First-principles data

[r2SCAN] tetragonal MnO₆Pb₂Zr (No. 99): highest spin magnetic moment among all atomic sites = 2.800 Bohr magnetons
[LDA+U] orthorhombic F₃Fe₂O (No. 63), +1% (001) biaxial strain, out-of-plane dimension fixed (remark: not the ground state): highest spin magnetic moment among all atomic sites = 4.059 Bohr magnetons
[HSEsol] VNbO4 (I-4m2), spins ferromagnetic: highest spin magnetic moment among all atomic sites = 1.523 Bohr magnetons
[HSEsol] tetragonal CrKLaO₄ (No. 107): highest spin magnetic moment among all atomic sites = 2.039 Bohr magnetons
[PBE+D3(BJ)] monoclinic CuF₄Na₂ (No. 14): highest spin magnetic moment among all atomic sites = 0.674 Bohr magnetons
[r2SCAN] orthorhombic O₄TaV (No. 36): highest spin magnetic moment among all atomic sites = 1.516 Bohr magnetons
[mBJ] HfVO4 (Cm): highest spin magnetic moment among all atomic sites = 0.908 Bohr magnetons
[PBE+U] rhombohedral CrNiO₃ (No. 148): highest spin magnetic moment among all atomic sites = 2.680 Bohr magnetons